First-principles data

crystal, case, functional, remark, isotropic ¹⁷O hyperfine coupling a [MHz], axial ¹⁷O hyperfine coupling b (A∥ = a + 2b) [MHz], quadrupole coupling eQVzz/h of ¹⁷O [MHz], field-gradient asymmetry η, net spin on the atom (in its Voronoi cell) [electrons], net s spin on the atom (in its PAW sphere) [electrons]
low quartz (silicon(IV) oxide), "Cu–C defect pair (Cu_i–C_O), charge 0, spin 1/2, about C1 symmetry, nucleus: O with 2 Si at 1.60 to 1.63 Å, 2.77 Å from the atom with the most spin", DFT-HSE06, -, -16.5, -3.70, -5.03, 0.21, 0.024, 0.002
ferroelectric orthorhombic hafnium(IV) oxide, "interstitial O (O_i), charge +1, spin 1/2, about C1 symmetry, nucleus: O with 3 Hf at 2.06 to 2.15 Å, 2.55 Å from the atom with the most spin", DFT-HSE06, this charge is never the stable one; the electron may be partly the host's own, -8.46, -6.27, 2.48, 0.30, 0.035, 0.001